Compound & Space group & Case & Method & Remark & Energy of formation [eV] \\
\hline
Ag₆NbS₈Ta & P4̄m2, no. 115 & neutral Nb_Ag center (site 2 of 3), 32-atom cell, from the pure elements & r2SCAN+D3(BJ) & - & 0.18 \\
CrPd5P & P4/mmm & neutral P vacancy, 28-atom cell, from the pure elements & vdW-DF2 & - & 1.77 \\
AlAs₂Ga₄Sb₃ & Cm, no. 8 & neutral v_Ga center (next to 1 As and 3 Sb), 30-atom cell, from the pure elements & DFT-r2SCAN & - & 2.70 \\
Ti4GeSi & P4/mcc & neutral Ge vacancy, 24-atom cell, from the pure elements & DFT-PBEsol & - & 2.99 \\
Bi₃Mg₄ & I4̄3d, no. 220 & neutral Bi_Mg center, 28-atom cell, Bi-rich & PET-MAD-S 1.6 (machine-learned potential) & - & 0.99 \\
S₄Se₄VW₃ & P3m1, no. 156 & neutral Se_S center (site 3 of 4), 36-atom cell, from the pure elements & rVV10 & - & 0.60 \\
K2AgCoH6 & P-3m1 & neutral K interstitial, 30-atom cell, from the pure elements & DFT-PBEsol & - & 1.23 \\
GaIn₆Sb₇ & P1, no. 1 & neutral v_In center (site 4 of 6), 28-atom cell, from the pure elements & r2SCAN+SOC & doubtful: it includes the strain energy of another functional's geometry & 2.70 \\
Ga₃In₄SeTe₆ & P1̄, no. 2 & neutral Se_In center (next to 1 Se and 5 Te), 28-atom cell, from the pure elements & BEEF-vdW & doubtful: it includes the strain energy of another functional's geometry & 0.89 \\
Ag14GaSn & Amm2 & neutral Ag vacancy (site 2 of 7), 32-atom cell, from the pure elements & DFT-HSE06 & doubtful: it includes the strain energy of another functional's geometry & 0.92 \\
C₃V₄ & Cmmm, no. 65 & neutral Hᵢ center, 28-atom cell, C-rich & PET-OMat-S (machine-learned potential) & - & -0.46 \\
In6P2AsSb3 & Pmm2 & neutral P vacancy (site 1 of 2), 24-atom cell, from the pure elements & DFT-HSE06 & doubtful: it includes the strain energy of another functional's geometry & 2.30 \\